First-principles data

Q: What does PET-MAD-S 1.6 (machine-learned potential) give for Ba2Cd2AsSbF2 (space group P4mm, #99) (in the Ba2Zn2AsSbF2 lattice)?
A: The shear modulus (Hill average) is 31.00 GPa, the Young's modulus (Hill average) is 80.11 GPa, the elastic constant C11 is 121.5 GPa, the elastic constant C12 is 42.25 GPa, the elastic constant C13 is 49.87 GPa and the elastic constant C33 is 69.48 GPa.

Task: estimate the HSE06 result for the platinum tungsten selenide PtWSe4 (space group C2/m, #12).
Answer: calculated band gap 0.0 eV